Computed values

Formula; Space group; Theory; Result
Be₂GeSiAs₄; Pc, #7; r2SCAN+rVV10; cohesive energy Ec 3.88 eV atom⁻¹
Al4SiC4; P63mc; r2SCAN; cohesive energy Ec 5.69 eV atom⁻¹
ScCu₁₄Al; Pmm2, #25; r2SCAN; "cohesive energy Ec 3.96 eV atom⁻¹; electronic DOS g(EF) 0.296 per eV per atom"
LiYHf₅Zr₁₀O₃₀; P1, #1; r2SCAN; cohesive energy Ec 7.40 eV atom⁻¹
KBa₃Sr₄Ir₄Ta₄O₂₄; P4̄3m, #215; r2SCAN; "cohesive energy Ec 6.16 eV atom⁻¹; electronic DOS g(EF) 0.335 per eV per atom"
Zr₁₅WO₉N₁₆; R3, #146; r2SCAN; cohesive energy Ec 7.08 eV atom⁻¹
Cu₂Mg₁₀Zn₁₃Te₂₄; Pm, #6; r2SCAN; cohesive energy Ec 2.72 eV atom⁻¹
Cr₄C₃N; Pmm2, #25; r2SCAN; "cohesive energy Ec 5.30 eV atom⁻¹; electronic DOS g(EF) 0.296 per eV per atom"
Os4ZnAl6Si; P1; r2SCAN; cohesive energy Ec 5.54 eV atom⁻¹
RbY₃Hf₂O₉; P2₁/m, #11; r2SCAN+rVV10; cohesive energy Ec 7.17 eV atom⁻¹
Ti₁₂Si₁₇As₇; Amm2, #38; r2SCAN; "cohesive energy Ec 4.93 eV atom⁻¹; electronic DOS g(EF) 0.228 per eV per atom"
BeSi₂C₃; P6₃/mmc, #194; r2SCAN; cohesive energy Ec 5.93 eV atom⁻¹
KAlAs₂S₅; P1, #1; r2SCAN; cohesive energy Ec 3.52 eV atom⁻¹